gas-phase ligand-exchange reaction Hf(CH3O)2(CH3)2 + Al(CH3)3 → Hf(CH3O)(CH3)3 + Al(CH3O)(CH3)2 by collision-limit rate theory on ωB97M-V//ωB97X-D3(BJ) (remark: not checked against measurements; no saddle was found, and the real rate may be far lower; the pair may be trapped as a complex) => log10 k_∞ at 100 °C (upper limit, k_∞ in cm³ molecule⁻¹ s⁻¹) -15.9, log10 k_∞ at 200 °C (upper limit, k_∞ in cm³ molecule⁻¹ s⁻¹) -14.4, log10 k_∞ at 300 °C (upper limit, k_∞ in cm³ molecule⁻¹ s⁻¹) -13.4, log10 k_∞ at 400 °C (upper limit, k_∞ in cm³ molecule⁻¹ s⁻¹) -12.7
homogeneous gas-phase protolytic reaction between RuH2Cl2 and H2 producing RuH3Cl and HCl by collision-limit rate theory on ωB97M-V//ωB97X-D3(BJ) (remark: this method missed its lab check on rates; no saddle was found, and the real rate may be far lower; a species has a lower, rearranged form; the pair may lose H2 instead; needs a change of spin, so may be far slower; a species is a high-lying singlet, not what would really form) => common logarithm of an upper bound on the second-order rate constant in cm³/molecule/s (100 °C, singlet reaction path, infinite-pressure limit) -21.5, common logarithm of an upper bound on the second-order rate constant in cm³/molecule/s (200 °C, singlet reaction path, infinite-pressure limit) -18.7, common logarithm of an upper bound on the second-order rate constant in cm³/molecule/s (300 °C, singlet reaction path, infinite-pressure limit) -16.9, common logarithm of an upper bound on the second-order rate constant in cm³/molecule/s (400 °C, singlet reaction path, infinite-pressure limit) -15.6
the gas-phase ligand exchange MoH3Cl2 + AlH3 → MoH4Cl + AlH2Cl by collision-limit rate theory on CCSD(T)//ωB97X-D3(BJ) (remark: not checked against measurements; no saddle was found, and the real rate may be far lower; the pair may lose H2 instead; one step's saddle wasn't found in DFT; the pair may be trapped as a complex) => log10 k_∞ at 100 °C (upper limit, k_∞ in cm³ molecule⁻¹ s⁻¹) -9.4, log10 k_∞ at 200 °C (upper limit, k_∞ in cm³ molecule⁻¹ s⁻¹) -9.3, log10 k_∞ at 300 °C (upper limit, k_∞ in cm³ molecule⁻¹ s⁻¹) -9.3, log10 k_∞ at 400 °C (upper limit, k_∞ in cm³ molecule⁻¹ s⁻¹) -9.3
the gas-phase oxidative addition TaHCp2 + PH3 → TaH2(PH2)Cp2 by collision theory for hard spheres 5 Å across (remark: not checked against measurements; no saddle was found, and the real rate may be far lower; needs a change of spin, so may be far slower; may be far slower at low pressure) => common logarithm of an upper bound on the second-order rate constant in cm³/molecule/s (100 °C, singlet reaction path, infinite-pressure limit) -9.4, common logarithm of an upper bound on the second-order rate constant in cm³/molecule/s (200 °C, singlet reaction path, infinite-pressure limit) -9.3, common logarithm of an upper bound on the second-order rate constant in cm³/molecule/s (300 °C, singlet reaction path, infinite-pressure limit) -9.3, common logarithm of an upper bound on the second-order rate constant in cm³/molecule/s (400 °C, singlet reaction path, infinite-pressure limit) -9.3
bimolecular oxidative-addition reaction between Ru(CO)4(g) and GeH4(g) producing RuH(GeH3)(CO)4(g) by collision theory for hard spheres 5 Å across (remark: not checked against measurements; no saddle was found, and the real rate may be far lower; may be far slower at low pressure) => log10 k_∞ at 100 °C (upper limit, k_∞ in cm³ molecule⁻¹ s⁻¹) -9.5, log10 k_∞ at 200 °C (upper limit, k_∞ in cm³ molecule⁻¹ s⁻¹) -9.5, log10 k_∞ at 300 °C (upper limit, k_∞ in cm³ molecule⁻¹ s⁻¹) -9.4, log10 k_∞ at 400 °C (upper limit, k_∞ in cm³ molecule⁻¹ s⁻¹) -9.4
gas-phase ligand exchange Cu(P(CH3)3)Cp + AlCl3 → Cu(P(CH3)3)Cl + AlCpCl2 by collision-limit rate theory on ωB97M-V//ωB97X-D3(BJ) (remark: not checked against measurements; no saddle was found, and the real rate may be far lower; the pair may be trapped as a complex) => log10 k_∞ at 100 °C (upper limit, k_∞ in cm³ molecule⁻¹ s⁻¹) -9.8, log10 k_∞ at 200 °C (upper limit, k_∞ in cm³ molecule⁻¹ s⁻¹) -9.7, log10 k_∞ at 300 °C (upper limit, k_∞ in cm³ molecule⁻¹ s⁻¹) -9.7, log10 k_∞ at 400 °C (upper limit, k_∞ in cm³ molecule⁻¹ s⁻¹) -9.6
isolated-molecule (gas-phase) reaction Zr(N(CH3)2)4 + HI → Zr(N(CH3)2)3I + HN(CH3)2 by collision theory for hard spheres 5 Å across (remark: not checked against measurements; no saddle was found, and the real rate may be far lower) => log10 k_∞ at 100 °C (upper limit, k_∞ in cm³ molecule⁻¹ s⁻¹) -9.6, log10 k_∞ at 200 °C (upper limit, k_∞ in cm³ molecule⁻¹ s⁻¹) -9.6, log10 k_∞ at 300 °C (upper limit, k_∞ in cm³ molecule⁻¹ s⁻¹) -9.5, log10 k_∞ at 400 °C (upper limit, k_∞ in cm³ molecule⁻¹ s⁻¹) -9.5